r²SCAN+U gives orthorhombic O₁₁SrV₆ (Ama2, no. 40) a maximum magnetic moment on an individual atom of 1.44 μB, a μ0M of 0.37 T and an energy change from FM to the most stable non-FM ordering of -13 meV per magnetic atom.